{"formula": "clean amorphous InGaZnO4 surface", "case": "surface Ga atom (bonded to 4 O, and to O of the adsorbate; 2.2 Å below the adsorbate-free surface's top heavy atom) beside intact adsorbed MoO2Cl2, surface concentration Γ = 0.86 nm⁻²", "xc": "r²SCAN ΔSCF on r²SCAN+rVV10 geometries", "remark": "its lab check passed, but had no case like this; one small patch, and a learned potential made the glass; partly dissociated, with a bond stretched by over 18%; its calibration, in a metal, may not carry over; at best metastable, as a reacted form is lower", "Ga 2p3/2 XPS binding energy referred to the vacuum level of the surface before adsorption and calibrated to a single measured peak [eV]": 1123.61}
{"formula": "the gas-phase dissociation Re(NMe2) → Re + NMe2", "xc": "CCSD(T)//ωB97X-D3(BJ)", "remark": "not checked against measurements", "bond dissociation energy at 0 K [eV]": 2.12}
{"formula": "dissociation of adsorbed SiBr3CH3 into adsorbed SiBr2CH3 and adsorbed Br on the Si-terminated (021) surface of C49-TiSi2 (indexed with a < c < b)", "xc": "harmonic transition-state theory on RPBE//rev-vdW-DF2", "base-10 logarithm of the per-site reverse rate constant in s⁻¹ at 300 °C and unit coverages": -0.4, "log10 of the reaction probability per gas-surface collision at 300 °C": -14.0}
{"formula": "single Al atom adsorbed on Si(111) with a monolayer of H (one atop each top-layer Si atom)", "xc": "transition-state theory on r²SCAN+rVV10", "remark": "this method missed its lab check on barriers; the adatom is only metastable, as it can react with the surface; may depend on the cell and k-mesh; only a scale, as the barrier is under 3 kT", "single-path hopping rate in the most favorable direction at 25 °C [s⁻¹]": 2.8e+11, "single-path hopping rate in the most favorable direction at 100 °C [s⁻¹]": 4.3e+11, "single-path hopping rate in the most favorable direction at 250 °C [s⁻¹]": 6.8e+11, "single-path hopping rate in the most favorable direction at 400 °C [s⁻¹]": 8.9e+11}